* C3NH5Br, 2D form: rev-vdW-DF2 CBM depth below vacuum 2.83 eV
* trigonal VMnInH6 (P312): optB86b-vdW electronic density of states near the Fermi level (within about 0.2 eV) 0.189 states/eV per atom, spin polarization near EF 77.31 %, highest spin moment of any atom 1.093 μB
* cubic NbPbCaNaO6 (F-43m): MACE-MPA-0 (machine-learned potential) heat of formation -2.10 eV atom⁻¹
* monoclinic strontium orthovanadate (C2), +0.8% equibiaxial strain in (001): PET-OMAD-S+D3(BJ) (machine-learned potential) strain energy 0.735 meV/atom, average of the two in-plane principal stresses (tension taken as positive) 1.085 GPa
* monoclinic ordered SrCuCrTe0.5S2.5 (Pm): mBJ computed E_gap 0.64 eV
* triclinic C20H12N4NiS8 (P-1), at 2 gigapascals: LDA electronic density of states near the Fermi level (within about 0.4 eV) 0.106 states/eV per atom, highest spin moment of any atom 0.001 μB
* cubic PdBa4 (Pm-3m): PBEsol Voigt-Reuss-Hill Poisson ratio ν_VRH 0.252, isotropic aggregate VP 2.558 km/s, shear sound speed (polycrystalline) 1.473 km/s, Debye temperature from elastic constants 132.8 K
* monoclinic ordered Zn0.2Cd0.8Se0.4Te0.6 (Cm), with the lattice vectors of ZnHg4Se2Te3: HSE06 computed smallest direct gap 1.216 eV
* Cd3HgS3Se (P4/mmm): LDA heat of formation -0.46 eV atom⁻¹
* Sn8S4SeTe3 (C2/m): HSE06 computed E_gap 0.00 eV
* triclinic C14H8AuAs6O2 (P-1), at 3 gigapascals: LDA electronic density of states near the Fermi level (within about 0.4 eV) 0.121 states/eV per atom
* tetragonal Pd2BaSi2 (P4/nmm): HSEsol electronic density of states near the Fermi level (within about 0.2 eV) 0.393 states/eV per atom
* monoclinic NiCo2Ru (Cm), +1.5% equibiaxial strain in (010): PBEsol distance from cobalt to the furthest atom in its first coordination sphere 2.579 Å, out-of-plane strain normal to (010) -0.871 %
* LiICl2 (P63/mmc), at 2 GPa: PBEsol lowest photon energy hν with α ≥ 10 μm⁻¹ 3.180 eV, R(589 nm) 17.93 %, index of refraction n for 589 nm light 2.465, extinction coefficient k at 589 nm 0.085, index of refraction n for 193 nm light 1.649, extinction coefficient k at 193 nm 0.308
* orthorhombic SnCa2Ba (Cmcm), +0.8% equibiaxial strain in (001): HISS average volume per atom 41.2 Å³ per atom
* trigonal ZnMgSrF6 (P312), -0.5% equibiaxial strain in (0001): PET-MAD-S 1.6+D3(BJ) (machine-learned potential) average volume per atom 13.7 Å³ per atom